Calculated properties

1. Zn(C$_{2}$H$_{5}$)$_{2}$ on the (110) surface of molybdenum precovered with 5.3 bromine atoms per nm², surface cell area 1.12 nm²: optB88-vdW//rev-vdW-DF2 (remark: the same calculation in rev-vdW-DF2 missed its lab check on clean surfaces; the layer rearranges into a higher form than its reference, and a lower one may exist; an adsorbed state may be short-lived; it may split as it lands) coverage-induced change in adsorption energy from the clean surface (positive if weaker) 0.50 eV